{"compound": "gaseous SnMe3(OSiH3)", "system": "name: trimethyl(siloxo)tin", "method": "G0W0@ωB97X-D3(BJ)//ωB97X-D3(BJ)", "electron binding energy of occupied level 1, numbered downward from the highest with degenerate levels taken together [eV]": 10.2}
{"compound": "Si(100)-(2×1), with one H on each dimer atom", "system": "recoil ejection of SiH from the surface, kick 50° from the outward normal at a random open azimuth to the group SiH as a whole, which has 3 Si-Si bonds to the surface and whose Si lies 1.39 Å below the highest atom, 1.18 nm² cell at 0 K, one trajectory after a recoil of 10.14 eV, the departing fragment being the kicked atoms with any ligands that hung on them, less any that have broken away", "method": "r2SCAN molecular dynamics", "inward force on the departing fragment at 10.08 fs [eV/Å]": 1.85, "inward force on the departing fragment at 21.02 fs [eV/Å]": 2.76, "inward force on the departing fragment at 36.19 fs [eV/Å]": 1.92, "inward force on the departing fragment at 56.91 fs [eV/Å]": 0.34, "inward force on the departing fragment at 80.11 fs [eV/Å]": 0.62, "inward force on the departing fragment at 105.1 fs [eV/Å]": 0.89}
{"compound": "OH-terminated amorphous HfO2 (6.7 OH nm⁻²)", "system": "surface O atom (bonded to Hf, and to Hf of the adsorbate; 0.3 Å below the adsorbate-free surface's top heavy atom) beside the adsorbed product of the step O-H* + O-Hf(NMe2)3* → (O)2Hf(NMe2)2* + HNMe2 (earlier: Hf(NMe2)4 binds at O-H and loses NMe2 as HNMe2), adsorption density 0.84 nm⁻²", "method": "r2SCAN+rVV10", "remark": "one small patch, and a learned potential made the glass; the product may have lower forms", "d(O–Hf) [Å]": 1.97, "d(O–Hf_ads) [Å]": 1.95}
{"compound": "a-In–Ga–Zn–O with cation ratio In:Ga:Zn = 10:1:1", "system": "O atom (bonded to 4 In at 2.10 to 2.28 Å), quenched sample no. 7, free of defects", "method": "r2SCAN", "remark": "such values missed their lab check; a learned potential made the glass", "¹⁷O QCC (C_Q) [MHz]": 1.66, "asymmetry parameter of the nuclear quadrupole interaction": 0.09}
{"compound": "near-interface nitrogen vacancy in a-Al2O3/a-Si3N4", "system": "a-Si3N4 side, 1.8 Å from interface 2, site with 3 Si nearest neighbors", "method": "HISS", "remark": "one site in one model; a metastable level in HSE06; the same calculation in HSE06 missed its lab check", "defect level (+3/+2) above EV of a-Si3N4 [eV]": 1.84, "defect level (+2/+1) above EV of a-Si3N4 [eV]": 1.00}
{"compound": "clean InP(110)", "system": "etch step SF6(g) → 2 F (each on 1 In) + SF4 (near the surface, with no covalent bond to it) (SF6 breaking its S-F bond), surface area of 1.47 nm² per cell", "method": "rev-vdW-DF2//r2SCAN+rVV10", "remark": "not checked against measurements", "adsorption energy before reaction (negative if bound) [eV]": -0.22}
{"compound": "interstitial Ru in amorphous CaMgSi2O6", "system": "charge state q = -1, electron chemical potential at midgap, average over the cells' most stable sites", "method": "PBEsol on r2SCAN geometries", "remark": "not checked against measurements; a learned potential made the glass", "insertion energy relative to bulk Ru [eV]": 5.08, "solution energy relative to a free ruthenium atom [eV]": -2.69}
{"compound": "amorphous In-Ga-Zn oxide (In:Ga:Zn = 4:1:1)", "system": "Zn atom (bonded to 4 O; 2.02 Å from the defect) at an O vacancy holding one H (charge -1; as H on metal; the missing O was bonded to 2 In, 1 Ga and 1 Zn; nearest metals Zn at 2.0 Å, In at 2.2 Å, In at 2.3 Å, Ga at 2.5 Å and Ga at 3.3 Å)", "method": "r2SCAN", "remark": "such values missed their lab check; a learned potential made the glass; it may ionize in a larger cell; metals trap two of the electrons, and in HSE06 such forms are almost never as stable as charge +1", "⁶⁷Zn C_Q [MHz]": -31.7, "asymmetry parameter of the nuclear quadrupole interaction": 0.69}
{"compound": "uncovered (100) face of copper", "system": "C atom (in C6H16NSi; bonded to H, N and 2 C; one of 2 alike) of reacted SiH3(NiPr2) (split into C6H16NSi (on Cu) and H (on Cu)), adsorption density 0.99 nm⁻²", "method": "r2SCAN on r2SCAN+rVV10 geometries", "remark": "other products may be lower; the hole is probably overscreened in this small cell", "net Bader charge of the core-ionized carbon atom, core-hole charge included [e]": -0.71, "gain in QTAIM electron population of the adsorbate due to the core hole (exaggerates the charge transfer)": 0.47}
{"compound": "reaction RhCp(CO)2* → RhCp(CO)* + CO* on Rh(100)", "method": "r2SCAN+rVV10//rev-vdW-DF2", "remark": "this method puts whole depositions too far uphill; an adsorbate's ring lies on the surface, and has nearly left its metal; a ligand is bound by another atom than usual", "reaction energy with each species adsorbed separately [eV]": -0.48}
{"compound": "cubic diamond (carbon)", "system": "substitutional Ir (Ir_C), charge -1, defect conc. 1E20 cm-3, w/o free-carrier scattering", "method": "HSE06 (partly with r2SCAN force constants) + T-matrix and Boltzmann transport", "remark": "the same calculation in r2SCAN missed its lab check on dopants that give free carriers; from a small supercell, whose images affect the defect strongly; the force constants are rough", "average inverse phonon lifetime due to defects at 4 THz [ns⁻¹]": 120, "average inverse phonon lifetime due to defects at 6 THz [ns⁻¹]": 220, "average inverse phonon lifetime due to defects at 8 THz [ns⁻¹]": 79, "average inverse phonon lifetime due to defects at 12 THz [ns⁻¹]": 110, "average inverse phonon lifetime due to defects at 16 THz [ns⁻¹]": 160, "average inverse phonon lifetime due to defects at 24 THz [ns⁻¹]": 130}
{"compound": "amorphous Ga-Zn oxide (Ga:Zn = 5:1)", "system": "O atom (of a hydroxyl; neighbours Ga at 1.92 Å (which has 5 O), Ga at 1.94 Å (4 O); H at 0.988 Å; 0.99 Å from the defect) at an O vacancy holding two H (charge +2; as one H on metal and a hydroxyl; the missing O was bonded to 3 Ga; nearest metals Ga at 1.9 Å, Ga at 2.0 Å, Ga at 2.1 Å, Zn at 3.0 Å and Ga at 3.1 Å)", "method": "LAK ΔSCF on r2SCAN geometries", "remark": "a learned potential made the glass; without the cell's charged background, about 0.2 eV higher per unit of positive charge", "ΔBE(O 1s) relative to the O mean in the defect-free film [eV]": 1.30}